r2SCAN+rVV10 gives the band of the rock of CH3 bonded to C (the lower in wavenumber of 2 such; one mode per cell) at the reacting site after the step O-H* + Hf(MeCp)2Me(OMe) → O-Hf(MeCp)Me(OMe)* + MeCpH on α-cristobalite SiO2(101) with a single-silanol density of 4.9 nm⁻² (computational cell 1.6 nm² in area) (remark: the product may have lower forms) a weight of the assigned motion in the band of 66 %.
r2SCAN+rVV10 gives the band of the umbrella of CH3 bonded to C (mixed with the antisymmetric deformation of CH3 bonded to C; one mode per cell) at the reacting site after the step Pt(MeCp)Me3 → Pt(MeCp)Me2* + Me* on pristine Ir(111) (computational cell 1.0 nm² in area) (remark: other bonds also changed, which the equation doesn't show; the product may have lower forms) a weight of the assigned motion in the band of 74 %.
r2SCAN+rVV10 predicts that the band of the rock of CH3 bonded to N (mixed with the antisymmetric N-C stretch of CH3 bonded to N; the 3rd highest in wavenumber of 3 such; 2 modes per cell) at the reacting site before the step NMe2* → MeN=CH2* + H* (earlier: NMe2 is adsorbed alone) on pristine Ru(0001) (computational cell 1.0 nm² in area) has a weight of the assigned motion in the band of 69 %.
r2SCAN+rVV10 predicts that the band of the Si-N stretch of NH2 bonded to Si (mixed with the motion of the slab's own bonds; one mode per cell) at the reacting site after the step N-HfCl2(NH2)* + NH3 → N-HfCl(NH2)2* + HCl (earlier: HfCl4 binds at N-H and loses Cl as HCl, then NH3 replaces the grafted group's Cl with NH2, releasing HCl) on β-phase Si3N4 (0001) surface with areal densities of 6.0 NH2/nm² and 6.0 NH/nm² (computational cell 1.5 nm² in area) (remark: the product may have lower forms; less sure, as it couples to atoms that were held) has a weight of the assigned motion in the band of 59 %.
r2SCAN+rVV10 predicts that the band of the antisymmetric deformation of CH3 bonded to Mo and Si (mixed with the umbrella of CH3 bonded to N; the higher in wavenumber of 2 such; 2 modes per cell) at the reacting site after the step SiMe3(NMe2) → SiMe3* + NMe2* on bare Mo(110) (1.1 nm² cell) (remark: the product may have lower forms) has a weight of the assigned motion in the band of 66 %.